Calculated properties

| crystal | functional | remark | result |
|---|---|---|---|
| tetragonal TaAs(001) on a tetragonal SnO(001) substrate | r²SCAN+rVV10 with HSE06 band edges | this method failed a lab check: a barrier's change between two metals on one substrate | electron barrier height 0.11 eV; hole barrier height 0.12 eV |
| trigonal Sb$_2$Te(0001) on an orthorhombic Cd$_2$GeAs$_4$(100) substrate | r²SCAN+rVV10 with HSE06 band edges | this method failed a lab check: a barrier's change between two metals on one substrate | electron barrier height 0.45 eV; hole barrier height 0.28 eV |
| Ni(111) in contact with LaScO$_3$(010) | r²SCAN+rVV10 with HSE06 band edges | - | electron barrier height 3.09 eV |
| L10 MnPt(001) on a tetragonal Pb$_2$ZrTiO$_6$(110) [perovskite (100)] substrate | r²SCAN+rVV10 with HSE06 band edges | this method failed a lab check: a barrier's change between two metals on one substrate | electron barrier height -0.05 eV; hole barrier height 3.16 eV |
| interface between Nb$_3$Ge and Ga$_2$AsSb(001) | r²SCAN with HSE06 band edges | this method failed its lab check | electron barrier height 0.22 eV; hole barrier height 0.19 eV |
| MAX-phase Zr$_2$InN(0001) on a cubic PbS(111) substrate | r²SCAN+rVV10 with HSE06 band edges | this method failed a lab check: a barrier's change between two metals on one substrate | electron barrier height -0.07 eV |
| amorphous Ba0.9La0.1O1.05 on GaN | r²SCAN with hybrid band edges | a learned potential made the glass; this method failed a lab check: barrier for electrons | ΔE$_c$ (Ba$_{0.9}$La$_{0.1}$O$_{1.05}$ relative to GaN) 0.962 eV |
| Pm-3m TbZn(110) on I-43d Bi4Ge3O12(110) | r²SCAN+rVV10 with HSE06 band edges | this method failed a lab check: a barrier's change between two metals on one substrate; 4f levels left out | electron barrier height 1.11 eV |
| BaO on a GaP substrate | r²SCAN with hybrid band edges | a learned potential made the glass; this method failed its lab check | ΔE$_c$ (BaO relative to GaP) 0.433 eV |
| interface between TiGe$_2$ and InGaAs$_2$(001) | r²SCAN with HSE06 band edges | this method failed a lab check: a barrier's change between two contacts on one III–V crystal; this method failed a lab check: a barrier's change between two nitrides or other such compounds on Si or Ge | electron barrier height -0.17 eV |
| Co(0001) contact to single-layer BiOBr | r²SCAN+rVV10 with HSE06 band edges | this method failed a lab check: a barrier's change between two contacts, against spectra | electron barrier height -0.51 eV |
| amorphous Sr0.8Al0.2O1.1 on 4H-SiC | r²SCAN with hybrid band edges | a learned potential made the glass; this method failed a lab check: barrier for electrons | ΔE$_c$ (Sr$_{0.8}$Al$_{0.2}$O$_{1.1}$ relative to 4H-SiC) -0.041 eV |